α-cristobalite SiO2(101) with 4.9 single silanols per nm², adsorbed product of the step Ga-O-H* + Hf(NMe2)4 → Ga-O-Hf(NMe2)3* + HNMe2 (earlier: GaMe3 binds at O-H and loses Me as CH4, then H2O replaces the grafted group's Me with OH, releasing CH4 (twice)), coverage 0.61 per nm² by r2SCAN on r2SCAN+rVV10 geometries (remark: the product may have lower forms) => shift of the vacuum level by the adsorbate (relative to the adsorbate-free surface) -0.63 eV